Compound	Case	Functional	Remark	C 1s XPS peak position on a binding-energy scale zeroed at the adsorbate-free surface's vacuum level and calibrated with one measured line [eV]
CH3-functionalized α-cristobalite SiO2(101) with 4.9 Si–CH3 sites/nm²	C atom (in C5H8O2; bonded to 2 C and O) of reacted acetylacetone (enol) (turned into C6H11O2 (with CH3 from the slab, on Si)), adsorbed at a surface density of 0.61 × 10¹⁴ per cm²	PBEsol ΔSCF on r2SCAN+rVV10 geometries	its lab check passed, but had no case like this; other products may be lower	291.06